compound	symmetry	system	theory	remark	result
amorphous HfO2 surface bearing 6.7 OH groups per nm²	-	reaction [C4H10O3P]H* + HfCl4 → [C4H10O3P]HfCl3* + HCl at a full inhibitor layer of butylphosphonic acid (bound by BuPO3H2 + OH* → PC4H10O3* + H2O; 3.3 per nm²), 1.19 nm² cell	HSE06-D3(BJ)//r²SCAN+rVV10	not checked against measurements; one patch of a glass that a learned potential made	reaction energy before product desorption, relative to the separated reactants -0.86 eV
(101) face of alpha-cristobalite SiO2 carrying 4.9 hydroxyls per square nanometre as single silanols	-	surface O atom (bonded to H and Si, and to Hf of the adsorbate; level with the adsorbate-free surface's top heavy atom) beside the adsorbed product of the step O-Hf(OMe)3* → O-HfH(OMe)2* + H2C=O (earlier: Hf(OMe)4 monomer binds at O-H and loses OMe as MeOH), coverage 0.61 per nm²	HSE06 ΔSCF on r²SCAN+rVV10 geometries	its lab check passed, but had no case like this; the product may have lower forms	O 1s binding energy (referenced to the vacuum level of the adsorbate-free surface, calibrated to one measured line) 539.66 eV; XPS chemical shift of O 1s from the substrate component 1.71 eV
amorphous InGaZnO4 of low density (5.24 g/cm³)	-	O atom (neighbours Ga at 1.85 Å (which has 4 O), Zn at 1.87 Å (3 O), Zn at 1.99 Å (4 O)), defect-free, quenched sample 3, 1 eV broadening, energy scale calibrated to ZnO's measured peak	r²SCAN with a full core hole	not checked against measurements; a learned potential made the glass	absolute height of the 1st of 2 peaks in the oxygen K-edge absorption spectrum 1.34 Mb; O K-edge XANES peak height (absolute cross section, 2nd of 2 peaks) 0.60 Mb
a-Si3N4 with an areal density of 4.3 per nm² for NH2 and 4.3 per nm² for NH	-	reaction N-H* + MoO2Cl2 → N-MoO2Cl* + HCl at a full inhibitor layer of acetylacetone (enol) (bound by Hacac + NH2* → C5H7O2* + NH3; 3.4 per nm²), 1.16 nm² cell, gas at 10 Pa	transition-state theory on r²SCAN+rVV10	not checked against measurements; from a constrained structure, not a true saddle; its edge-sharing tetrahedra may be unusually reactive; one patch of a glass that a learned potential made; the slab has a lower form; with estimated vibrations	log10 of the forward prefactor in s⁻¹ at 400 °C, with the adsorbed state as the initial state 13.2; log10 of the surface reaction rate constant relative to the adsorbed state, k in s⁻¹, T = 400 °C -15.6
otherwise clean Si(001)-(2×1) surface	-	band of the Si-Cl stretch of Cl bonded to Si (mixed with the motion of the slab's own bonds; one mode per cell) at the reacting site before the step Cl* + H* → HCl(g) (at the two atoms of one dimer (Si-Cl and Ge-H)), 2.4 nm² cell	rev-vdW-DF2	-	average length of the stretching bonds 2.097 Å
an isolated pair of neutral He and Pt atoms	-	lowest electronic state found, classical scattering by the repulsive part of the potential, by centre-of-mass energy	scalar-relativistic Hartree-Fock	not checked against measurements	elastic momentum-transfer cross section Qm at 100 eV 1.68 Å²; elastic momentum-transfer cross section Qm at 300 eV 0.911 Å²; elastic momentum-transfer cross section Qm at 1000 eV 0.401 Å²; elastic momentum-transfer cross section Qm at 3000 eV 0.161 Å²
CuI(110)	-	top Cu atom (originally bonded to 3 I) carrying 1 py (py = pyridine), 1.52 nm² cell	r²SCAN+rVV10	includes a rearrangement of the surface	atoms-in-molecules (AIM) Bader charge of Cu 0.47 e; combined Bader charge of the ligands 0.05 e; outward relaxation of the Cu atom 0.79 Å; shortest Cu–surface bond length 2.61 Å; number of remaining Cu–surface bonds 3
molybdenum	Im-3m	in biaxial tension in (111), equal strains in the plane, free along its normal	r²SCAN	-	smallest elastic wave modulus when biaxially strained by 4% 76.9 GPa
the gas-phase dissociative electron attachment e⁻ + Hf(NEt2) → Hf + NEt2⁻	-	-	PBE0-D3(BJ)//ωB97X-D3(BJ)	not checked against measurements; an atom's spin-orbit lowering may be too small	thermochemical threshold at 0 K 3.26 eV
Nb(110) bearing 0.8 terrace F per nm²	-	etch step *NbF2 + *F → NbF3(g) (the Nb is an adatom, and takes F from the terrace), 1.23 nm² cell	r²SCAN+rVV10	not checked against measurements; the open-shell product is less sure	energy of reaction with the products at infinite separation 4.57 eV; energy to desorb the gaseous product 3.94 eV
a free-standing (001) film of 6 cation layers cut from θ (C2/m) Al2O3	-	indexed on a 11.8 × 2.9 × 5.6 Å cell, 2×1 cell, with 2 HCl taken up on each face per 34 Å² cell	r²SCAN+rVV10	not checked against measurements	σ_surf along the 5.81 Å cell vector (tension-positive convention) -5.44 N/m; surface stress in the in-plane direction orthogonal to the 5.81 Å edge of the surface cell (positive values tensile) -1.04 N/m; magnitude of the surface shear stress along the 5.81 Å cell edge 0.01 N/m
Y–Ga co-doped polar o-phase ZrO2 (Pca2_1) with Y on 6.25% and Ga on 6.25% of cation sites, compensated by vacancies on 3.12% of O sites	-	stress-free, one quasi-random Zr28Y2Ga2O62 cell, single domain, axis 1 the long one and 3 along the polarization as counted from fluorite	r²SCAN	not checked against measurements; the polar phase is strongly distorted; functionals disagree widely	e33 -1.71 C m⁻²